When the reaction Zr(Cp)* → Zr* + (Cp)* on Al-terminated D023-ZrAl3(110) is calculated with rev-vdW-DF2, the Zr-C separation at the saddle point for the dissociating bond is 3.96 Å, the ν‡ (magnitude of the imaginary frequency, fixed slab) is 56 cm-1, the net adsorbate charge at the transition state from Bader analysis is -0.14 e and the zero-point vibrational energy correction to the forward reaction barrier is -0.06 eV.